Calculated properties

Formula; Symmetry; System; Method; Remark; Result; observed
Rh₃Te₄; C2/m; -; PBE; -; calculated bandgap energy 0.00 eV; band gap = 0 eV (Cr3S4 type, metallic, no gap)
HfNbTi2O8; P1; neutral Nb-on-Ti antisite (site 1 of 2), 36-atom cell, from the pure elements; r2SCAN; doubtful: it includes the strain energy of another functional's geometry; formation enthalpy 1.83 eV; -
TiNbW₂S₄Se₄; P6̄m2; Sb_Se (site 1 of 2), with 25% antimony; GFN1-xTB (tight binding); -; near-Fermi-level density of states (DOS, window half-width ≈ 0.4 eV) 0.679 states/eV per atom; -
B2 MnPd; Pm-3m; (110) surface, 8.7 Å film; PBEsol; not the ground state; electron work function 4.61 eV; -
Al₂Ga₂Te₂SeS; -; freestanding sheet; PBEsol; -; mixing energy relative to isostructural Ga₄Te₂SeS and Al₄Te₂SeS sheets -1.906 meV atom⁻¹; -
Zn₂TeSe; Pmc2₁; -; PW91; -; electron effective mass m* 0.09 mₑ; -
Fe₂CoPd; Cmcm; (001)-oriented surface, d_slab = 6.1 Å; PBEsol; -; "near-Fermi-level density of states (DOS, window half-width ≈ 0.2 eV) 1.026 states/eV per atom; spin polarization ratio near the Fermi energy -56.81 %; largest local magnetic moment (spin contribution) 3.005 Bohr magnetons"; -
TiRuO₄; P4̄2₁m; Va_Ru×, 24-atom simulation cell, with respect to the elemental phases; PBEsol; -; formation enthalpy 4.29 eV; -